First-principles data

According to CAM-B3LYP, ordered Ag₂HgGeTe₀.₅S₁.₅Se₂ [No. 1] (remark: doubtful: it includes the strain energy of another functional's geometry) has a mixing energy relative to Ag₂HgGeS₂Se₂ and Ag₂HgGeTe₂Se₂ in the C2 structure of 12.29 meV atom⁻¹.